NiFeAlO4 [P4122] by r2SCAN+U → density 4.91 g/cm³, energy above competing phases 43 meV/atom; vs experiment: NiFeAlO4 (spinel, Fd-3m): density = 5 g/cm³ (X-ray)
F₆Li₂MoNa [R3] by DFT (r2SCAN) → density 3.53 g/cm³, energy above competing phases 17 meV/atom, cohesive energy 4.42 eV/atom
BaTeCl6 [P63/m] by r2SCAN+rVV10 → density 3.20 g/cm³, energy above competing phases 85 meV/atom, cohesive energy 3.13 eV/atom
Bi₃Hg₂In₄ [R3̄m] by DFT (r2SCAN) → density 9.64 g/cm³, energy above competing phases 88 meV/atom, cohesive energy 1.90 eV/atom, states at Fermi level 0.37 per eV per atom
Th2TiGeO8 [I-4m2] by DFT (r2SCAN) → density 6.73 g/cm³, energy above competing phases 16 meV/atom, cohesive energy 6.97 eV/atom
Se₅SnTl₂ [I4/mcm] by DFT (r2SCAN) → density 6.73 g/cm³, energy above competing phases 33 meV/atom, cohesive energy 2.84 eV/atom
CsI₄Tl [Cmcm] by DFT (PBE) → density 3.87 g/cm³, energy above competing phases 53 meV/atom, cohesive energy 2.07 eV/atom
AuBiRb₂ [P6₃/mmc] by r2SCAN+rVV10 → density 6.68 g/cm³, energy above competing phases 113 meV/atom, cohesive energy 2.38 eV/atom, states at Fermi level 0.06 per eV per atom
BeO₄ScY [Pnma] by DFT (r2SCAN) → density 4.17 g/cm³, energy above competing phases 55 meV/atom, cohesive energy 6.89 eV/atom
AlNiY₂ [Amm2] by DFT (r2SCAN) → density 4.80 g/cm³, cohesive energy 4.48 eV/atom, states at Fermi level 0.91 per eV per atom
KO₆Os₂ [Fm3̄m] by DFT (PBE) → density 7.57 g/cm³, energy above competing phases 91 meV/atom, cohesive energy 5.18 eV/atom, states at Fermi level 0.47 per eV per atom
MnNa₂O₄Ru [P2/m] by r2SCAN+U → density 4.98 g/cm³, energy above competing phases 30 meV/atom
VOs [Pm-3m], no spin by DFT (r2SCAN) → density 14.80 g/cm³, cohesive energy 6.70 eV/atom, states at Fermi level 1.33 per eV per atom
PSeZr [P4/nmm] by DFT (r2SCAN) → density 5.47 g/cm³, energy above competing phases 23 meV/atom, cohesive energy 5.18 eV/atom, states at Fermi level 0.24 per eV per atom
Ag₃ClS [R3] by DFT (r2SCAN) → density 6.01 g/cm³, energy above competing phases 24 meV/atom, cohesive energy 2.89 eV/atom
Cl₂O₂W [Fmm2] by DFT (r2SCAN) → density 4.40 g/cm³, energy above competing phases -27 meV/atom, cohesive energy 5.04 eV/atom; vs experiment: Cl2O2W (orthorhombic): density = 4.67 g/cm³ (298 K)
ScTi₂Zn₂ [I4/mmm] by DFT (PBE) → density 5.23 g/cm³, energy above competing phases 21 meV/atom, cohesive energy 3.61 eV/atom, states at Fermi level 0.82 per eV per atom
BiF₄Rb [I4₁md] by DFT (r2SCAN) → density 5.56 g/cm³, energy above competing phases 37 meV/atom, cohesive energy 3.83 eV/atom; vs experiment: BiF4Rb (Fm-3m): density = 6.3 g/cm³
LiScSe₂ [Fd3̄m] by r2SCAN+rVV10 → density 4.30 g/cm³, energy above competing phases -69 meV/atom, cohesive energy 4.65 eV/atom
Ba₂Nb₅O₉ [P4/mmm] by DFT (r2SCAN) → density 6.85 g/cm³, energy above competing phases -10 meV/atom, cohesive energy 6.66 eV/atom, states at Fermi level 0.15 per eV per atom
BaCu2Se2 [Pnma] by r2SCAN+D3 → density 6.62 g/cm³, energy above competing phases 0 meV/atom
Cu2ZnSiTe4 [Pmn21] by DFT (r2SCAN) → density 5.71 g/cm³, cohesive energy 3.10 eV/atom; vs experiment: Cu2ZnSiTe4 (tetragonal): density = 5.795 g/cm³ (from X-ray cell)
CrFFr₃O₄ [I4/mcm] by DFT (r2SCAN) → density 6.34 g/cm³, energy above competing phases -6 meV/atom
P₂Rh [Pa3̄], nonmagnetic calculation by DFT (r2SCAN) → density 5.97 g/cm³, cohesive energy 4.64 eV/atom, states at Fermi level 0.58 per eV per atom; vs experiment: P2Rh (arsenopyrite, P21/c): density = 6.053 g/cm³ (298 K)